At the PBEsol level, Co4AuGa5 (P4/mmm) shows a volume of 12.5 Å³ per atom.
At the r2SCAN level, SnPtS4 (P-4m2) (uniaxial strain ε = +3% along [001]) shows a volume of 22.4 Å³ per atom.